{"compound": "a-InGaZnO4 (low density, 5.24 g/cc)", "system": "O vacancy (charge +1; the missing O was bonded to 2 Ga and 1 Zn; nearest metals Zn at 1.8 Å, Ga at 1.8 Å, Ga at 2.8 Å, Ga at 3.7 Å and In at 3.9 Å)", "method": "r²SCAN", "remark": "not checked against measurements; a learned potential made the glass; this form is never the stable one in HSE06", "standard deviation of the whole ESR pattern from In, Ga and H hyperfine splittings [mT]": 86.0, "standard deviation of the whole ESR pattern from In, Ga and H hyperfine splittings (without the nucleus that adds most) [mT]": 18.2, "participation ratio of the spin (as a share of a cell of about 170 atoms)": 0.032}